First-principles data

Pb2Hg3ZnS6 in P3m1 by TASK -> hole mass (harmonic mean over directions) 0.428 m_e
Bi2Sb4O8BrCl in I4/mmm, constrained to the In2Sb4O8BrCl lattice by TASK -> hole mass (harmonic mean over directions) 0.630 m_e
zinc monoxide in R3m, -3% biaxial (10-10) strain at constant perpendicular cell length by PBEsol+D3 -> hole mass (harmonic mean over directions) 0.485 m_e [measured: unstrained ZnO (wurtzite, P63mc): hole mass = 0.59 m_e (single value)]
B-tantalum(V) oxide, uniaxial [100] strain of -4.5%, laterally clamped by DFT (PBEsol) (remark: doubtful) -> hole mass (harmonic mean over directions) 4.001 m_e
Cs2H2Te in C2/c, (010) biaxial strain, ε = +2% by DFT (PBEsol) (remark: doubtful) -> hole mass (harmonic mean over directions) 1.731 m_e
MgMn2Zn3S2Se4 in Cm by r2SCAN meta-GGA -> hole mass (harmonic mean over directions) 0.448 m_e, largest spin moment on one atom 4.402 μB
C48H20I4 in P-1 by DFT-LDA (remark: doubtful) -> hole mass (harmonic mean over directions) 4.614 m_e
CsRb2IrO4 in I-4m2 by SCAN+rVV10 (remark: doubtful) -> hole mass (harmonic mean over directions) 5.342 m_e
C5H5NSe3 in P-1 by rVV10 -> hole mass (harmonic mean over directions) 2.378 m_e, shear modulus (Hill average) 7.15 GPa, Young's modulus (Hill average) 18.41 GPa, Poisson's ratio (Hill average) 0.288
RuAgF6 in R-3 by r2SCAN meta-GGA (remark: doubtful) -> hole mass (harmonic mean over directions) 1.448 m_e
Ag3PSe4 in Pmn21, +3% biaxial strain in the (001) plane, other dimensions held by r2SCAN meta-GGA (remark: doubtful) -> hole mass (harmonic mean over directions) 1.101 m_e
Ba2Ga2O5 in Imma by DFT (PBEsol) (remark: doubtful) -> hole mass (harmonic mean over directions) 1.919 m_e
FrLiHgS2 in I-4m2, constrained to the FrLiHgSe2 lattice by DFT (PBEsol) -> hole mass (harmonic mean over directions) 0.536 m_e, median energy of the optical transitions 5.011 eV
Pb6SSe3Te2 in P3m1 by DFT-LDA (remark: doubtful) -> hole mass (harmonic mean over directions) 0.121 m_e
BeZnSe2 in Pmc21 by r2SCAN meta-GGA -> hole mass (harmonic mean over directions) 0.444 m_e
SrHfPb2O6 in F-43m by HSE06 hybrid DFT (remark: doubtful) -> hole mass (harmonic mean over directions) 0.638 m_e